We ran EAM (force field) on MoPd8 (space group I4/mmm, No. 139) (remark: without LO-TO splitting) and found that its highest zone-center phonon is 189 cm⁻¹.